Calculated properties

Task: estimate the r2SCAN meta-GGA result for Be2 S1 Se2 Zn1 [Cmc21].
Answer: enthalpy of formation -0.97 eV per atom

Q: What does HSE06 hybrid DFT give for antiperovskite SnY3C?
A: The theoretical bandgap is 0.00 eV.